Simulation summary

Calculations on Sr2SiP4 (I-42d, no. 122) with GGA-PBEsol yield a mass density of 3.35 g/cm³.